Q: What does r²SCAN give for Li2CuSn (#225)?
A: The ρ_calc is 5.34 g/cm3, the energy relative to competing phases is 175 meV per atom, the cohesive energy is 2.74 eV atom⁻¹ and the total density of states (TDOS) at E_F is 0.28 per eV per atom.

Q: What does r²SCAN+U give for NaNi2IO6 (#146)?
A: The ρ_calc is 5.42 g/cm3 and the energy relative to competing phases is -28 meV per atom.

Q: What does vdW-DF-cx give for Sr2PtGa (#38)?
A: The ρ_calc is 6.53 g/cm3, the energy relative to competing phases is 18 meV per atom and the total density of states (TDOS) at E_F is 0.64 per eV per atom.

Task: estimate the r²SCAN result for Si2BP (I-42d).
Answer: ρ_calc 2.67 g/cm3, energy relative to competing phases 38 meV per atom and cohesive energy 4.93 eV atom⁻¹

Q: What does r²SCAN+rVV10 give for AgMgAlTe3 (#8)?
A: The ρ_calc is 4.79 g/cm3, the energy relative to competing phases is 25 meV per atom and the cohesive energy is 3.29 eV atom⁻¹.

Q: What does r²SCAN give for Zr5O2N5 (#12)?
A: The ρ_calc is 6.45 g/cm3, the energy relative to competing phases is 58 meV per atom, the cohesive energy is 7.11 eV atom⁻¹ and the total density of states (TDOS) at E_F is 0.09 per eV per atom.

Task: estimate the r²SCAN+U result for CaMnSi2O6 (C2/c).
Answer: ρ_calc 3.55 g/cm3 and energy relative to competing phases 0 meV per atom
Experimentally, CaMnSi2O6 (C2/c) has a density of 3.52 g/cm³ (johannsenite).

Q: What does r²SCAN+D4 give for Y2GeI2 (#166)?
A: The ρ_calc is 5.08 g/cm3 and the energy relative to competing phases is -58 meV per atom.